crystal; case; method; remark; result
O_i near the a-ZrO₂/a-Al₂O₃ interface; 5.1 Å into the amorphous Al2O3 from interface 2, bonded to 2 O at charge +2, bonded to 3 Al at charge -2; HISS; "one site in one model; a metastable level in HSE06; the defect moves or rebonds away from this site; not converged with the cell's size; the same calculation in HSE06 missed its lab check"; trap energy ET − EV for the -1/-2 transition, with respect to the a-ZrO₂ valence band 2.09 eV
complex of one oxygen vacancy and 2 hydrogen atoms near the a-ZrO₂/a-SiO₂ interface; 0.3 Å into the amorphous ZrO2 from interface 1; TASK; "one site in one model; the glass itself may hold the carrier; the same calculation in HSE06 missed its lab check"; trap energy ET − EV for the 0/-2 transition, with respect to the a-ZrO₂ valence band 4.11 eV